| crystal | theory | shortest bond from adsorbate Ta to surface N [Å] | shortest bond from adsorbate Ta to surface Ta [Å] | shortest bond from adsorbate N to surface Ta [Å] | longest C-C bond length within the adsorbate [Å] | Ta-N bond length within the adsorbate [Å] | C-N bond length within the adsorbate [Å] |
|---|---|---|---|---|---|---|---|
| Ta((CH3)3CN) adsorbed on N-terminated ε-TaN(10-11) | rev-vdW-DF2 | 2.00 | 2.68 | 2.14 | 1.55 | 2.06 | 1.51 |